Computed values

Formula; Space group; Method; Volume [A^3/atom]
SrZrF6; Fm-3m; PET-OMat-S (machine-learned potential); 22.2